Calculated properties

compound; symmetry; case; functional; result
(001) Y₂MgFeC surface; P4/mmm, No. 123; terminated by a half layer of MgFe over Y₂C; r²SCAN; work function 3.47 eV
CaLaGa3S7; P21; Mg on Ga's site, site 2a at 0.51 0.15 0.76; r2SCAN with HSE06 band edges; "zero phonon line (electron capture at charge 0) 2.46 eV; relaxation energy (electron capture at charge 0) 0.75 eV; mean phonon energy (electron capture at charge 0) 26 meV; lower bound on the Huang Rhys factor (electron capture at charge 0) 29.3; classical barrier to nonradiative capture (electron capture at charge 0) 0.98 eV; emission peak if radiative (electron capture at charge 0) 1.71 eV"